Simulation summary

HISS run on self-trapped holes (a peroxide at charge +2) in amorphous InGaZnO4 (cooled at 3 K/ps) (remark: a learned potential made the glass; not checked against measurements, and a related check on crystals missed) finished: SD of ε(+2/0) − E_VBM over sites at the valence band top = 0.13 eV